According to PET-OMat-S (machine-learned potential), niobium vanadium phosphide (NbV2P) (Cmcm) (-1% isotropic strain within the (001) plane) has an energy difference ΔE with respect to the unstrained lattice of 2.905 meV/atom and a mean biaxial stress (tension positive) of -3.343 GPa.

At the WC level, intermetallic W2PtAl3 (R-3m) (remark: doubtful: it includes the strain energy of another functional's geometry) shows an E_f of -0.3 eV per atom.

At the r²SCAN level, intermetallic RuPt2AgRh4 (R-3m) shows an E_f of 0.3 eV per atom.

At the AM05 level, intermetallic Co4Ga3Sn (R-3m) (remark: doubtful: it includes the strain energy of another functional's geometry) shows an E_f of -0.2 eV per atom.

According to r2SCAN+rVV10, SbScO3 (R3m) (remark: doubtful: it includes the strain energy of another functional's geometry) has an E_f of -2.7 eV per atom.

According to GGA-PBEsol, rubidium ytterbium selenide (RbYbSe2) (P63/mmc) (fixed KYbSe2 cell) has an average nearest-neighbor distance of 2.914 Å and a mean Rb-site bond distance (CN = 6) of 3.278 Å.

According to GGA-PBEsol, intermetallic LiMgPtPb (F-43m) has a frequency of the lowest Γ-point optical mode (negative values denote imaginary frequencies) of 98.05 cm⁻¹.

At the HSE06 level, PtAgRu6 (P4/mmm) (on the lattice of PtAgCu6) shows a N(E) within ~0.2 eV of E_F of 0.867 states/eV per atom.